Task: estimate the DFT (PBEsol) result for a single Au adatom at an A step (with a square microfacet) of Ru(0001).
Answer: energy change on moving from the terrace to the foot of the step -0.874 eV

Task: estimate the LAK on r²SCAN geometries result for an In atom (bonded to 6 O; 2.46 Å from the defect) at an O vacancy holding two H (charge +2; as one H on metal and a hydroxyl; the missing O was bonded to 2 Ga; nearest metals Ga at 1.8 Å, Ga at 2.0 Å, Ga at 2.7 Å, In at 3.3 Å and In at 3.5 Å) in amorphous In-Ga oxide (In:Ga = 1:2) (remark: such values missed their lab check, which had only other elements; a learned potential made the glass).
Answer: C_Q (e²qQ/h) of ¹¹⁵In 183 MHz

Q: What does hybrid DFT (HSE06) give for a substitutional Os impurity at the Al site in aluminum nitride (AlN) (charge 0, spin 1/2, about Cs symmetry, nucleus: N with 3 Al at 1.85 to 1.88 Å and 1 Os at 2.04 Å, 2.04 Å from the atom with the most spin, mean of 2 alike)?
A: The isotropic ¹⁴N hfcc is 4.19 MHz, the nitrogen-14 anisotropic hyperfine parameter (A∥ − a)/2 is 4.30 MHz, the e²Qq/h (¹⁴N) is 1.90 MHz, the asymmetry parameter η is 0.30, the spin-up minus spin-down electron count in the atom's Voronoi cell is 0.079 electrons and the l = 0 projected spin population in the atom's PAW sphere is 0.002 electrons.

Task: estimate the RPBE result for rhenium diffusion along the CSL heterointerface of Mo(110) and β-phase Si3N4(0001) (domain-matched at 15:2 surface unit cells, 19.5° twist, Si3N4 carrying strains of 3.6% and 1.5%) (remark: the same calculation in r2SCAN missed its lab check; an idealized interface).
Answer: substitutional rhenium energy relative to the most stable rhenium state there 0.00 eV, energy of the Re–vacancy complex on Mo sites above the most stable Re configuration there 0.84 eV and energy of the Re interstitial/interstitialcy relative to the lowest-energy Re configuration there 1.08 eV

Task: estimate the r²SCAN-D4//rev-vdW-DF2 result for solid C6H18AsCl2NSi2 (SMILES C[Si](C)(C)N([As](Cl)Cl)[Si](C)(C)C) (molecular crystal, space group P-1, 2 formula units per primitive cell) (remark: the same calculation in rev-vdW-DF2 missed its lab check on differences between like compounds; melting and decomposition are ignored).
Answer: log10 of the vapor pressure in Pa at 25 °C 1.6, log10 of the vapor pressure in Pa at 50 °C 2.7, log10 of the vapor pressure in Pa at 100 °C 4.4, log10 of the vapor pressure in Pa at 150 °C 5.7 and temperature at which the vapour pressure of the solid reaches 1 Torr 310 K

Q: What does rev-vdW-DF2 with HSE06 band edges give for interstitial Ni in HfSiO4 in I41/amd (with the pure elements as reservoirs) (remark: a lower state may be missing; not checked against measurements)?
A: The defect formation energy at mid-gap is 3.82 eV and the favored charge state for the Fermi level at the gap center is 1 e.

Q: What does hybrid DFT (HSE06) give for a substitutional Ge impurity at the Al site neighboring a substitutional Zr impurity at the Al site in α-alumina (charge -1, spin 1/2, about C3 symmetry, nucleus: O with 4 Al at 1.86 to 1.98 Å, 3.03 Å from the atom with the most spin, mean of 3 alike)?
A: The principal component of A(¹⁷O) with the smallest absolute value is -16.1 MHz, the principal component of A(¹⁷O) with the second-largest magnitude is -16.1 MHz, the principal component of A(¹⁷O) with the largest absolute value is -22.9 MHz and the core-polarisation term of the isotropic ¹⁷O HFCC is 1.30 MHz.

Task: estimate the HSE06 (partly with r²SCAN force constants) + T-matrix and Boltzmann transport result for Pt at an interstitial site in 4H-silicon carbide in P63mc, #186 (4H polytype, neutral charge state, directionally averaged) (remark: the same calculation in r2SCAN missed its lab check; rough, as it's largely extrapolated to long waves; from a small supercell, whose images affect the defect strongly).
Answer: lattice thermal conductivity κL (300 K, 1e21 defects/cm³) 26.4 W m-1 K-1

Task: estimate the r²SCAN+rVV10 result for a freestanding (011)-oriented ZrO2 thin film 6 cation layers thick, cut from the ferroelectric orthorhombic Pca2_1 phase (polar axis along c, clean surfaces) (remark: not checked against measurements; it may have no barrier to the lower form; only metastable).
Answer: film-center polar displacement along the bulk polar direction divided by the bulk polar displacement 58 %, abs. IP polar displacement, cations vs. anions, film center 0.192 Å and polar shift of the cation sublattice against the anion sublattice at the slab center, toward the positive face 0.057 Å

Q: What does DFT (r2SCAN) give for phosphorus substituting for silicon with added hydrogen close to the interface of SiO2 with the (0001) and (000-1) faces of 4H-SiC (distance from interface 1 0.8 Å, within 4H-SiC, (0001) Si-face in contact with SiO2) (remark: one site in one model; shallow levels aren't counted; its depth differs with its charge)?
A: The thermodynamically stable charge state with EF at the 4H-SiC valence band maximum is 2 e and the stable charge state at the CBM of 4H-SiC is 0.00 e.

Q: What does HISS give for an As dangling bond (backed by one As, one Ga and one In) near the interface of Al2O3 on As-terminated In0.5Ga0.5As(001) (1.4 Å into the In0.5Ga0.5As from interface 2, the lower As-terminated (001) face of In0.5Ga0.5As against Al2O3, total charge 0, reaction: As• + HF → As-F + H) (remark: one path at one site in one model; the dangling bond's spin starts on another atom; not checked against measurements)?
A: The reaction energy from isolated reactants to isolated products is 1.98 eV.

Task: estimate the r²SCAN+rVV10//rev-vdW-DF2 result for RhCl3 on the (111) surface of rhodium precovered with 7.9 NH species per nm² (A = 1.01 nm²) (remark: the same calculation in rev-vdW-DF2 missed its lab check on clean surfaces; an adsorbed state may be short-lived; it may split as it lands; the slab's lower magnetic state isn't used).
Answer: adsorption energy difference from the bare surface (positive if weaker) 1.28 eV

Q: What does LAK ΔSCF on r²SCAN geometries give for an O atom (of a hydroxyl; neighbours In at 2.14 Å (which has 5 O), In at 2.25 Å (5 O); H at 0.979 Å; 0.98 Å from the defect) at interstitial H (charge +1; as a hydroxyl; nearest metals In at 2.6 Å, In at 2.6 Å, In at 2.6 Å, Zn at 2.7 Å and Zn at 3.0 Å) in amorphous InGaZnO4 cooled from the melt at 3 K/ps (remark: a learned potential made the glass; without the cell's charged background, about 0.2 eV higher per unit of positive charge)?
A: The ΔEB(O 1s) with respect to the pristine-film O average is 1.12 eV.

Q: What does DFT (r2SCAN) give for He at an interstitial site in tantalum nitride (TaN) in P-62m, #189 (most stable position, He coordination: 4 Ta + 6 N)?
A: The net Bader charge of helium is -0.10 e and the Bader atomic volume of helium is 3.8 Å3.

Q: What does r²SCAN+rVV10 give for a Si atom (in Cl3Si; bonded to 3 Cl, and to 3 Co of the surface) of the adsorbed product of the step SiCl4 → SiCl3* + Cl* on bare Co(0001) (coverage 1.19 per nm²) (remark: the product may have lower forms)?
A: The shortest Si-Cl bond distance is 2.06 Å, the longest Si–Cl bond length is 2.16 Å, the shortest Si–Co bond length to the surface is 2.18 Å, the max. Si-Co bond length (adsorbate-substrate) is 2.71 Å and the height h above the top non-H atom of the adsorbate-free slab is 2.0 Å.

Q: What does LC-ωPBE-D3(BJ)/SMD//B3LYP-D4 give for the aq. reaction producing SiH2(OH)(ONH2) + GeH4 from NH2OH + SiH2(OH)(GeH3) (1 M undissociated species in pure water, implicit solvent only) (remark: checked against only a few measurements)?
A: The Gibbs free energy change for the reaction at 25 °C is -80.5 kJ/mol.

Task: estimate the DFT (r2SCAN) result for Pd on Mg's site in MgO in Fm-3m (charge +2).
Answer: nearest-neighbor Pd–O distance (6 O atoms) 2.03 Å and harmonic palladium–oxygen stretch constant for the 6 closest oxygen atoms 10.4 eV/Å²

Task: estimate the DFT (r2SCAN) result for an O atom (bonded to 4 Ga; to 3 Ga without the defect; 3.82 Å from the defect) at an O vacancy (charge +2; the missing O was bonded to 3 Ga; nearest metals Ga at 1.7 Å, Ga at 2.1 Å, Ga at 2.8 Å, Ga at 3.1 Å and Ga at 3.6 Å) in amorphous Ga2O3 (remark: not checked against measurements; a learned potential made the glass; includes a lasting rearrangement of the glass; without the cell's charged background, about 0.2 eV higher per unit of positive charge; with the core hole its sign may differ).
Answer: O 1s BE shift (initial state only) vs. mean O BE of the defect-free film 0.42 eV and initial-state O 1s core-level binding energy shift relative to the same atom in the defect-free structure 0.92 eV

Q: What does DFT (r2SCAN) give for an O atom (bonded to 2 In and 2 Ga; 3.90 Å from the defect) at an O vacancy (charge 0; the missing O was bonded to 3 In; nearest metals In at 1.9 Å, In at 1.9 Å, In at 2.5 Å, In at 3.0 Å and Ga at 3.4 Å) in non-crystalline In–Ga–Zn oxide with [In]:[Ga]:[Zn] = 3:2:1 (remark: such values missed their lab check; a learned potential made the glass)?
A: The ¹⁷O quadrupole coupling constant (C_Q) is 2.44 MHz and the electric field gradient asymmetry parameter is 0.81.

Task: estimate the hybrid DFT (HSE06) result for Ca on Dy's site in Dy2O3 in Ia-3 (on the 8a site with 6 O neighbours at a mean 2.28 Å, with the pure elements as reservoirs) (remark: the guest's 4f shell is frozen; not checked against measurements).
Answer: formation energy at the VBM for charge state +1 3.66 eV

Q: What does TASK on r²SCAN geometries give for heavily doped Ge (Fd-3m) with Mg substituting for 0.781% of the host atoms (3.4×10²⁰ cm⁻³) (non-SOC calculation, ordered array of neutral impurities, host at its undoped r2SCAN lattice constants, conduction band edge defined at L) (remark: the same calculation in HSE06 missed its lab check; the band is ill-defined at some k-points)?
A: The blue shift of the absorption edge is 0.481 eV.

Task: estimate the PBEsol on HSE06 geometries result for As on N's site next to Mg on Ga's site in wurtzite GaN in P63mc (charge 0, spin 1/2, about C3v symmetry, nucleus: Ga with 4 N at 1.94 to 1.95 Å, 4.64 Å from the atom with the most spin, mean of 6 alike) (remark: the isotropic part lacks core polarization).
Answer: isotropic hf interaction constant a of ⁶⁹Ga -3.24 MHz and ⁶⁹Ga anisotropic hyperfine parameter b (A∥ = a + 2b) 0.93 MHz

Q: What does HSE06 ΔSCF on r²SCAN+rVV10 geometries give for a C atom (in C2H6In; bonded to 3 H and In; C-In 2.18 Å) of the adsorbed product of the step O-H* + InMe3 → O-InMe2* + CH4 on hydroxylated (111)-oriented slab of bixbyite Y2O3 with 3.1 bridged OH groups per nm² (0.52 nm⁻² coverage) (remark: not checked against measurements; the product may have lower forms)?
A: The C 1s CLS (ref.: C bonded to 3 H and In in InMe3 gas) is -1.14 eV.

Task: estimate the DFT (PBEsol) result for Pd in Fm-3m (in shear on (111) along [-1-12], other stresses relaxed) (remark: past the first instability in r2SCAN).
Answer: τ_true at shear strain γ = 10.5% 4.62 GPa, τ_true at shear strain γ = 14% 6.15 GPa, τ_true at shear strain γ = 17.5% 7.34 GPa, τ_true at shear strain γ = 21% 8.08 GPa, τ_true at shear strain γ = 24.5% 8.36 GPa and τ_true at shear strain γ = 28% 8.37 GPa